- Li6InN3 (P-1, no. 2): r²SCANh volume 9.6 Å³ per atom
- MgAu2HfO4 (Pbcm, no. 57): DFT (r2SCAN) shear modulus 43 GPa, Young's modulus 116 GPa
- LaMnSi (P4/nmm), (001) surface: RPBE (remark: on (001), next to La and Si) barrier to splitting gaseous N2 in RPBE 0.92 eV, barrier to splitting adsorbed N2 in RPBE 1.22 eV, transition-state energy for splitting N2 in RPBE 0.92 eV
- Ca6FeCrN6 (R3, no. 146): DFT (r2SCAN) net moment 0.14 μB per atom